DFT results

Ga vacancy near the interface of Al2O3 on GaN(0001), 6.1 Å into GaN from interface 1, Ga-face GaN (0001) / Al₂O₃, 4-fold N coordination | r²SCAN (remark: one site in one model; not converged with the cell's size; the same calculation in HSE06 missed its lab check) | -2/-3 trap level above the GaN valence band edge: 1.64 eV
V_N near the SiO₂/GaN(11̄00) interface, 0.6 angstroms inside the GaN from interface 2, at a site with 3 Ga and 1 Si bonds | HSE (remark: one site in one model; the defect moves or rebonds away from this site; includes a wider rearrangement of the stack; not converged with the cell's size; this method missed its lab check) | +3/+1 trap level above the GaN valence band edge: 1.32 eV | E_CBM(GaN) − ε(+3/+1): 1.89 eV | trap energy E_T − E_V for the +3/+1 transition, with respect to the a-SiO₂ valence band: 2.59 eV | E_C − E_t (+3/+1, a-SiO₂): 4.89 eV
N vacancy near the pseudomorphic Al₀.₂₅Ga₀.₇₅N/GaN(0001) interface, 6.1 Å inside Al₀.₂₅Ga₀.₇₅N, measured from interface 1 with the Ga-polar (0001) face of GaN, bonded to 1 Al and 3 Ga | TASK (remark: one site in one model; the same calculation in HSE06 missed its lab check) | +1/0 trap level above the GaN valence band edge: 2.76 eV | 0/-1 trap level above the GaN valence band edge: 2.93 eV
N dangling bond (backed by three Ga) near the interface of Al₂SiO₅ on GaN(0001), 1.2 Å from the Al₂SiO₅/N-face GaN(0001̄) interface (interface 2), on the GaN side | r²SCAN (remark: one site in one model; the same calculation in HSE06 failed its lab check on Si and SiC) | 0/-1 trap level above the GaN valence band edge: 0.84 eV
N vacancy near the Si₃N₄/GaN interface, polar faces of GaN, GaN(0001̄)/a-Si₃N₄, N face, interface 2, 4.0 Å into a-Si₃N₄, site coordinated by 3 Si | TASK (remark: one site in one model; a metastable level in HSE06; the defect moves or rebonds away from this site; the same calculation in HSE06 missed its lab check) | 0/-1 trap level above the GaN valence band edge: 2.01 eV